DFT results

tetragonal SrTiO3 (I4/mcm), W on Ti's site, charge +1, spin 1/2, about C1 symmetry, nucleus: O with 1 Ti at 1.95 Å, 1 W at 1.97 Å and 2 Sr at 2.74 to 2.76 Å, 1.97 Å from the atom with the most spin by r2SCAN on HSE06 geometries (remark: some of the distortion may be the host's own) -> ¹⁷O quadrupolar coupling constant C_Q -1.41 MHz, Voronoi atomic spin population ρ 0.017 electrons
ZrN (Fm-3m), Ge diffusion via vacancies, substituting for N, as a complex with a vacant N site by r²SCAN -> q_Bader(Ge) at the transition state -1.54 e, Ge magnetic moment at the saddle point 0 μ_B, relaxation volume at the saddle point 18.9 Å^3, minimum Ge-Zr distance at the transition state 2.28 Å, minimum Ge-N distance at the transition state 2.95 Å
perovskite-structured NaTaO₃, (110) film at +2% biaxial strain, space group Pna21, pseudocubic axes a ≤ b by r2SCAN+rVV10 (remark: not checked against measurements) -> cell length a 3.878 Å, unit cell parameter b 3.878 Å, unit-cell dimension c 3.945 Å, V_cell/Z 59.27 Å^3, mean interoctahedral B–X–B bond angle 157.4 deg, max. cell-angle deviation from 90° 2.0 deg
a-InGaZnO₄ (cooling rate 3 K/ps), Ga atom (neighbours O at 1.79, 1.84 and 1.84 Å; nearest metal Ga at 3.01 Å; 2.02 Å from the defect) with the most spin in its sphere at an O vacancy holding one H (charge 0; as H on metal; the missing O was bonded to 1 In, 1 Ga and 2 Zn; nearest metals Ga at 2.0 Å, In at 2.1 Å, Zn at 2.1 Å, Ga at 2.9 Å and Zn at 3.3 Å) by r²SCAN (remark: not checked against measurements; a learned potential made the glass; this method's Ga and In couplings were 30 to 70% too small in two measured radicals; the isotropic part lacks core polarization; this form is never the stable one in HSE06) -> a_iso for ⁶⁹Ga 1235 MHz, smallest-magnitude principal value of the ⁶⁹Ga hyperfine tensor 1175 MHz, ⁶⁹Ga HFC tensor principal value of intermediate magnitude 1176 MHz, ⁶⁹Ga HFC tensor principal value of greatest magnitude 1354 MHz